First-principles data

HSE06 run on HfZrO4 (P21), interstitial B, an ordered alloy finished: distance from the B atom to its nearest neighbour, O (charge +3) = 1.45 Å, distance from the B atom to its nearest neighbour, O (charge -1) = 1.48 Å
B2GP-PLYP-D3(BJ)//ωB97X-D3(BJ) run on the gas-phase dissociative ionization e⁻ + LaCl2(NHMe) → LaCl(NHMe)⁺ + Cl + 2 e⁻ (remark: not checked against measurements) finished: thermochemical threshold energy at 0 K = 10.65 eV
r2SCAN+rVV10 run on amorphous SiO2 of low density, one triplet O2 molecule, at one cell's bottleneck, centred 3.41 Å from the nearest atom of the undisturbed glass, closest contact O to O 3.04 Å, at the transition state (remark: the glass is a bond-switching model; the search can miss sites where the gas takes an electron or reacts; the top is approximate, as no saddle converged) finished: Bader charge of the molecule = 0.00 e, share of the free molecule's spin that stays on it = 1, bond length in the molecule = 1.224 Å, largest displacement of an atom of the glass = 0.03 Å, strain energy of the glass = 0.00 eV
CCSD(T)//PBE0-D3(BJ) run on gas-phase reaction LaCp2(NiPr2) → LaCp2 + NiPr2 (remark: not checked against measurements; a large T1 diagnostic) finished: bond dissociation enthalpy at 298 K = 360.4 kJ/mol